tetragonal UPS (100) surface [P4/nmm, No. 129], 3.7 Å thin film | r2SCAN | work function 4.54 eV
triclinic Ni7Co4Fe (001) surface [P-1, No. 2], 6.0 Å thin film | HSE03 | work function 4.43 eV